[ωB97M-V/SMD//B3LYP-D4] aqueous HO2⁻ oxidizing the Si-Si bond of the silicon model cluster SiH3-SiH3, stepwise oxidative pathway, 1 M etchant, 6 added explicit waters (remark: this method missed its lab check): contribution of the gas-phase electronic energy to Δ‡G at T = 25 °C = -40.7 kJ mol⁻¹, solvation contribution to the Gibbs free energy of activation (implicit solvent, 25 °C) = 53.3 kJ mol⁻¹, zero-point energy contribution to the Gibbs free energy of activation at 25 °C = 5.9 kJ mol⁻¹, thermal enthalpy part of the Gibbs energy barrier at 25 °C = 2.5 kJ mol⁻¹, entropic barrier −TΔS‡ at 25 °C = 42.8 kJ mol⁻¹
[HSE06] wurtzite gallium nitride, zinc–fluorine defect pair (Zn_Ga–F_N), charge 0, spin 1/2, about C1 symmetry, nucleus: N with 4 Ga at 1.94 to 1.96 Å, 1.96 Å from the atom with the most spin, the lower in isotropic coupling's size of 2 such (remark: this charge is never the stable one): principal component of A(¹⁴N) with the smallest absolute value = 23.5 MHz, ¹⁴N A-tensor eigenvalue of intermediate magnitude = 23.5 MHz, ¹⁴N HFC tensor principal value of greatest magnitude = 31.3 MHz, core-polarization contribution to the ¹⁴N isotropic hyperfine coupling constant = -2.09 MHz
[HSE06] V_O with 2 Al replacing 2 adjacent Hf near the a-HfO2/a-InGaZnO4 interface, in the amorphous HfO2, 0.0 Å away from interface 1 (remark: one site in one model; a metastable level; the glass itself may hold the carrier; the defect moves or rebonds away from this site; includes a wider rearrangement of the stack; an unsure charge correction; this method missed its lab check): Et − Ev (+1/0), a-InGaZnO4 = 0.67 eV
[RPBE] Bi cluster with 4 atoms on Pt(111), putative global minimum, unreacted with the surface (remark: the same calculation in r2SCAN+rVV10 missed its lab check): energy released per atom when isolated adatoms aggregate into the cluster (positive if exothermic) = -0.36 eV, Eb = (E_slab + n E_atom − E_cluster/slab)/n = 3.48 eV, energy to split into supported clusters of 2 and 2 atoms = -0.64 eV
[r2SCAN+rVV10 in VASP] pyridine adsorbed on bare GaSb(110), coverage 0.63 per nm², intact (remark: this method missed its lab check): adsorption energy E_ads (negative = exothermic) = -1.32 eV
[PBEsol on r2SCAN geometries] bismuth interstitial in amorphous Ta50Si20N30, optimized from starting points in the largest free-volume pockets, avg. over sites (remark: the same calculation in r2SCAN missed its lab check; a learned potential made the glass; single hops understate the barrier to diffusion): smallest single-jump activation barrier = 2.52 eV
[ωB97X-D3(BJ)] gaseous NbH(NH2)Cp(CO)3: net dipole moment = 2.44 D
[HSE06] an As vacancy near the interface of pseudomorphic Al0.25Ga0.75As on GaAs(001), 7.8 Å into the Al0.25Ga0.75As from interface 2, at a site bonded to 1 Al + 3 Ga (remark: one site in one model): net spin polarization N↑ − N↓ in charge state +2 = 1 μB, shortest Al–Ga separation across the vacancy, charge state +2 = 4.25 Å, max. Hirshfeld spin per atom (Al, q = +2) = 0.30 μB
[HSE06] regular As-As bond + F, near the Al2O3/GaAs(001) interface, As-terminated, top interface Al2O3/GaAs(001) with As termination, no. 1, 1.0 Å on the GaAs side (remark: one site in one model; the passivant doesn't stay bonded at the defect; the defect moves or rebonds away from this site): net spin polarization N↑ − N↓ in charge state -1 = 0.00 μB, d(F–Al), shortest bond of the F atom, q = -1 = 1.643 Å, Q(F) from IAO analysis, charge state -1 = -0.57 e
[RPBE//r2SCAN+rVV10] tetragonal SrTiO3(001) (TiO2 termination), clean at the outset, after O→Cl exchange of 2.5 O per nm² with 2 Cl per O removed, reaction O(surface) + Cl2(g) → 2 Cl(surface) + 1/2 O2(g), lateral cell area of 1.21 nm² (remark: not checked against measurements): cumulative average reaction energy up to this coverage, starting from zero = -0.72 eV
[r2SCAN] N on O's site in amorphous Ga-Zn oxide (Ga:Zn = 1:1), mean over sites (remark: a learned potential made the glass; not checked against measurements, and a related check on crystals missed): (-/+) charge transition level above the VBM = 0.55 eV
[r2SCAN with a full core hole] amorphous indium gallium zinc oxide with an atomic ratio of In:Ga:Zn = 2:1:3, O atom (neighbours Zn at 1.93 Å (which has 4 O), Zn at 2.01 Å (3 O), Ga at 2.02 Å (4 O), Zn at 2.02 Å (4 O); 2.64 Å from the defect) at an O vacancy (charge 0; the missing O was bonded to 2 In, 1 Ga and 1 Zn; nearest metals In at 1.7 Å, Zn at 1.9 Å, Ga at 2.1 Å, In at 2.7 Å and Zn at 3.7 Å), broadening width 1 eV, energies corrected to reproduce the experimental peak in ZnO (remark: not checked against measurements; a learned potential made the glass): absolute height of the 1st of 2 peaks in the oxygen K-edge absorption spectrum = 0.92 Mb, absolute height of the 2nd of 2 peaks in the oxygen K-edge absorption spectrum = 0.66 Mb
[DD-PBE0 on HSE06 geometries] monoclinic hafnium oxide (P21/c, no. 14), palladium substituting for hafnium (Pd_Hf), charge -3, spin 1/2, about C1 symmetry, nucleus: Hf with 7 O at 2.05 to 2.32 Å, 2.91 Å from the atom with the most spin (remark: hardly checked against measurements for such a metal; the isotropic part lacks core polarization): A_iso(¹⁷⁷Hf) = -4.12 MHz, ¹⁷⁷Hf dipolar HFC A_dip (A∥ = A_iso + 2A_dip) = 0.23 MHz
[r2SCAN] amorphous indium gallium zinc oxide with an atomic ratio of In:Ga:Zn = 1:1:2, O atom (bonded to 2 In and 2 Zn; 2.81 Å from the defect) at an O vacancy with one H 2.4 Å away (charge -1; as H on metal; the missing O was bonded to 1 In, 1 Ga and 2 Zn; the metals nearest to the vacant site are Zn at 1.5 Å, Zn at 1.6 Å, In at 2.0 Å, Ga at 3.0 Å and Ga at 3.6 Å) (remark: not checked against measurements; a learned potential made the glass; it may ionize in a larger cell; metals trap two of the electrons, and in HSE06 such forms are almost never as stable as charge +1; includes a lasting rearrangement of the glass; without the cell's charged background, about 0.2 eV higher per unit of positive charge; with the core hole its sign may differ): initial-state O 1s binding energy relative to the average for oxygen in the defect-free film = -0.26 eV, initial-state O 1s core-level binding energy shift relative to the same atom in the defect-free structure = -0.07 eV
[r2SCAN+rVV10] Ta_6 cluster on the clean RuAl(110) surface, unreacted with the surface (remark: this method missed its lab check; the slab's magnetism may be an artefact): relative energy of the upright or heaped isomer with respect to the flat-lying isomer = 0.60 eV
[PBEsol] Ga diffusing along the Σ11 (113)[1-10] STGB of fcc Rh (remark: the same calculation in r2SCAN missed its lab check): substitutional Ga energy relative to the most stable Ga site there = 0.00 eV, relative energy of the substitutional Ga–vacancy pair on Rh sites, referenced to the most stable Ga state there = 1.58 eV, energy difference between the Ga interstitial or interstitialcy and the most stable state of Ga there = 2.90 eV
[r2SCAN+rVV10] Zr(NEtMe)4 adsorbed on bare hexagonal La2O3(0001), molecularly adsorbed at 0.83 per nm²: distortion energy of the surface on adsorption = 0.43 eV, adsorbate deformation energy = 1.30 eV, interaction energy between the deformed adsorbate and the deformed surface = -4.37 eV, adsorption energy contribution from nonlocal vdW correlation = -1.23 eV
[G0W0@ωB97X-D3(BJ)//ωB97X-D3(BJ)] gaseous SF5Cl, name: chloropentafluorosulfur: electron binding energy of occupied level 7, numbered downward from the highest with degenerate levels taken together = 18.1 eV, electron binding energy of occupied level 8, numbered downward from the highest with degenerate levels taken together = 18.9 eV, electron binding energy of occupied level 9, numbered downward from the highest with degenerate levels taken together = 19.4 eV
[r2SCAN] monoclinic gallium oxide, silicon substituting for oxygen (Si_O), threefold-coordinated O site with two tetrahedral Ga neighbors, neutral charge state, Si relaxed off-center: smallest eigenvalue of the on-site force-constant matrix of Si = 21.0 eV/Å², Si self-force constant in the principal direction of intermediate stiffness = 21.9 eV/Å², on-site spring constant k_max of silicon in the direction of greatest stiffness = 26.2 eV/Å²
[PBE0-D4//rev-vdW-DF2] the sublimation 1/2 Fe2(hmds)2(NHtBu)2(s) → FeC10H28N2Si2(g), molecular crystal, space group P21/c, 2 formula units per primitive cell, an ordered model of a disordered crystal (remark: the same calculation in rev-vdW-DF2 missed its lab check on differences between like compounds; the crystal's bond lengths may be wrong, to judge by measurements): energy of sublimation in the static-lattice approximation = 177.9 kJ mol⁻¹, ΔH_subl at 298 K (est., static energy less 2RT) = 173.0 kJ mol⁻¹
[B3LYP-D4/C-PCM with 12 explicit outer waters] aqueous [Pd(C2H3O2)(OH)(H2O)2], square planar, singlet, ligand bound by 1 carboxyl O; ligand, in any protonation state: acetate: mean palladium–carboxyl oxygen bond length = 2.027 Å, mean Pd–OH bond distance = 1.987 Å, average palladium–water bond length = 2.065 Å, total number of HBs donated to the outer solvating waters = 3, no. of H-bonds accepted from outer H₂O = 4
[r2SCAN+rVV10] Ge(100)-(2×1), with one H on each dimer atom, etch step (*Ge)2(*GeH)GeF + F(g) → (*Ge)(*GeH)GeF2 + *Ge• (F• breaking the Ge-Ge back bond), 1.28 nm² cell (remark: not checked against measurements; its electronic state is in doubt): ΔE_rxn (separated reactants → product, most favourable site found) = -3.17 eV
[PBE0-D3(BJ)/SMD//B3LYP-D4 with no outer waters and a literature proton hydration energy] reaction [Cr(C6H5O2)(H2O)4]²⁺ ⇌ [Cr(C6H4O2)(H2O)4]⁺ + H⁺ in aqueous solution, ligand, in any protonation state: catecholate (remark: the same calculation in ωB97M-V/SMD missed its lab check; the method's mean absolute error on like measurements is 4.1 log units): pK_a at 25 °C = -5.0
[r2SCAN+rVV10] O-adsorbed Ag(100) (θ = 9.0 O/nm², initially adsorbate-free surface), lateral cell area of 1.33 nm² (remark: a rebuilt layer, which a real surface needn't reach; from a provisional projection): mean O–Ag pair ICOHP for added O located more than 0.6 Å below the topmost of its 5 bonded Ag = -1.38 eV, avg. O-Ag ICOBI bond order (added O bonded to 5 Ag, ≥1 of them over 0.6 Å above it) = 0.21
[PBEsol] β-Si3N4(10-10) with 4.5 NH2 and 4.5 NH per nm², band of the Si-N stretch of NH bonded to Hf and Si (mixed with the Si-N stretch of NH2 bonded to Si; one mode per cell) at the reacting site after the step N-H* + HfCl4 → N-HfCl3* + HCl, 1.3 nm² cell (remark: not checked against measurements; the product may have lower forms): IR band intensity per simulation cell (electric field along the surface normal) = 130 km/mol
[rev-vdW-DF2 with HSE06 band edges] galena (PbS) (Fm-3m), interstitial Pt, with the pure elements as reservoirs (remark: a lower state may be missing; not checked against measurements): defect formation energy at mid-gap = 1.35 eV, q minimizing the formation energy E_f(q) at EF = Eg/2 above the VBM = 0.00 e
[ωB97M-V//r2SCAN+rVV10] clean InSb(110) surface, reaction Ga(CH3)3(g) → Ga(CH3)2* + CH3* (dissociative adsorption; Ga(CH3)2 goes to the Sb atom and CH3 to the In atom) at two bonded surface atoms (bare In and bare Sb), 1.80 nm² slab cell (remark: not checked against measurements): E_ads of the unreacted molecule (negative = bound) = -0.71 eV, reaction energy with the separated reactants as the zero of energy, to the product = -1.03 eV
[PBEsol at r2SCAN's lattice] zinc-blende indium phosphide (F-43m, no. 216), oxygen–beryllium defect pair (O_P–Be_In), 0 charge state, C_3v configuration: mean bond length d_Be–P from the defect Be to its 3 nearest P atoms (64-atom host supercell, 1×1×1 k-mesh) = 2.164 Å, mean bond length d_O–In from the defect O to its 3 nearest In atoms (64-atom host supercell, 1×1×1 k-mesh) = 2.192 Å
[r2SCAN on HSE06 geometries] ordered Hf0.5Zr0.5O2 (Pc, no. 7), carbon–carbon defect pair (C_O–C_O), polar orthorhombic phase, Hf and Zr in alternate (001) planes, charge +1, spin 1/2, on the O site with 2 Hf and 2 Zr at a mean 2.19 Å and the O site with 2 Hf and 2 Zr at a mean 2.19 Å, about C1 symmetry, nucleus: O with 2 Hf at 2.11 to 2.24 Å and 2 Zr at 2.12 to 2.37 Å, 3.5 Å from the atom with the most spin (remark: this charge is never the stable one; in a test radical the isotropic part was over 25% off the all-electron value): isotropic hyperfine parameter a for ¹⁷O = -13.5 MHz, A_dip(¹⁷O) (A∥ = A_iso + 2A_dip) = -3.63 MHz
[HSE06] 4H-SiC (P63mc), vanadium (V, which isn't a vacancy) on Si's site next to interstitial F, 4H polytype, charge +1, spin 1/2, on the quasi-cubic site of Si, about C1 symmetry, nucleus: C with 3 Si at 1.87 to 1.88 Å and 1 V at 1.91 Å, 1.91 Å from the atom with the most spin: A(¹³C) principal value (smallest in magnitude) = -14.5 MHz, middle principal component of the carbon-13 HFC tensor (ordered by magnitude) = -15.5 MHz, largest-magnitude principal component of the carbon-13 HFC tensor = -21.5 MHz, core polarisation term of the ¹³C isotropic HFCC = 6.12 MHz
[HSE06 on r2SCAN geometries] non-crystalline In2O3, O atom (bonded to 4 In; 3.17 Å from the defect) at interstitial H (charge -1; as H on metal; nearest metals In at 1.9 Å, In at 2.7 Å, In at 2.9 Å, In at 3.1 Å and In at 3.2 Å) (remark: such values missed their lab check; a learned potential made the glass; usually not the lowest form at this charge): nuclear quadrupole coupling constant C_Q of ¹⁷O = -2.07 MHz
[r2SCAN+rVV10] glassy MgAl2O4, one He atom, at one cell's bottleneck, in a ring of 3 Al, 1 Mg and 4 O atoms, centred 1.67 Å from the nearest atom of the undisturbed glass, closest contact He to Al 2.06 Å (remark: a learned potential made the glass): jump length across the barrier = 4.8 Å, maximum net displacement of a glass atom in the jump over the barrier = 0.8 Å, activation energy for that single hop out of the shallower well (coarser computational settings) = 0.50 eV, hopping barrier for that one jump from its deeper minimum, using coarser settings = 0.90 eV